[hybrid DFT (HSE06)] rutile SnO2, Co substitutional on Sn, charge 0, spin 1/2, about D2h symmetry, nucleus: Sn with 6 O at 2.06 to 2.07 Å, 5.85 Å from the atom with the most spin, mean of 4 alike (remark: the isotropic part lacks core polarization): tin-119 hyperfine tensor eigenvalue with the smallest absolute value = -2.68 MHz, ¹¹⁹Sn hyperfine A-tensor eigenvalue with the second-largest absolute value = -2.71 MHz, largest-magnitude ¹¹⁹Sn A-tensor principal component = -2.96 MHz